Simulation summary

Calculations on a Ni dopant on a Hf site (Ni_Hf) in zircon-type hafnium silicate (total magnetization (μB): 2 for q = 0, 3 for q = -1) with DFT (r2SCAN) (remark: one charge would lose its carrier to a band; this method missed its lab check) yield a trap level E_t − E_v (1−/0) of -0.44 eV and a trap depth E_c − E_t (1−/0) of 6.43 eV.